Crystal; Symmetry; System; Functional; Remark; Surface energy [J/m2]
Zn2MgSr; R-3m; (11-20) surface, 4.6 Å slab; r²SCAN; doubtful: it includes the strain energy of another functional's geometry; 0.74
SnNiPdZr; F-43m; (110) surface, 9.1 Å slab; vdW-DF3-opt2; doubtful: it includes the strain energy of another functional's geometry; 1.57
AlAg5; P-62m; (10-10) surface, 17.1 Å slab; PET-OMat-S (machine-learned potential); -; 0.89
Zn4CdS2Te3; R3m; (11-20) surface, 4.2 Å slab; PBEsol+D3(BJ); doubtful: it includes the strain energy of another functional's geometry; 0.53
NbNi2; I4/mmm; (001) surface, 11.7 Å film; LDA; doubtful: it includes the strain energy of another functional's geometry; 2.81
Ge3SSeTe; Cm; (010) surface, 7.9 Å film; LDA; doubtful: it includes the strain energy of another functional's geometry; 0.41
Ni4YbP2; P42/mnm; (001) surface, 3.5 Å slab; r²SCAN; -; 1.83
fluorite-type FeSi2; -; (110) surface, 5.7 Å slab; r²SCAN; -; 1.67
AlP3; R-3m; (10-11) surface, 10.2 Å slab; r²SCAN; -; 0.53
In4Sn5; C2/m; (010) surface, 9.6 Å film; HSE06; doubtful: it includes the strain energy of another functional's geometry; 0.40
Cd3Mg2S5; R-3m; (11-20) surface, 7.5 Å slab; r²SCAN; -; 0.78
NbCs2Br2I4; C2/m; (110) surface, 13.6 Å slab; PBEsol; -; 0.10
GaIrV; P-62m; (10-10) surface, 12.4 Å slab; r2SCAN+rVV10; doubtful: the cells may be in different spin or electronic states, so their differences needn't come from the stated change; 2.84
Sc2SbSe; P-6m2; (11-20) surface, 7.9 Å slab; r²SCAN; -; 0.94
FeCo2Ni2; R3m; (11-20) surface, 3.7 Å film; PBEsol; -; 2.76
InGa3N3As; Cm; (010) surface, 7.0 Å film; MACE-MPA-0 (machine-learned potential); -; 0.41
Rh3TiSc2; P4/mmm; (110) surface, 8.8 Å slab; r²SCAN; -; 1.68
Ir5Fe4V4; I4/m; (100) surface, 9.4 Å slab; PBEsol; doubtful; 3.47
NiNbAs; Pnma; (100) surface, 12.5 Å slab; TM; doubtful: it includes the strain energy of another functional's geometry; 2.67
AuCu3-type Sn3U; -; (111) surface, 10.5 Å slab; PBEsol; "not the ground state; doubtful"; 0.80
AlInSb2; R3m; (11-20) surface, 9.0 Å slab; PBEsol; -; 0.50
MnW4; I4/m; (100) surface, 6.9 Å slab; r2SCAN+rVV10; doubtful: it includes the strain energy of another functional's geometry; 3.79
KCaBr3; R-3; (0001) surface, 14.3 Å film; r²SCAN; -; 0.13
InAgPdHf; F-43m; (110) surface, 4.7 Å slab; r²SCAN; -; 1.24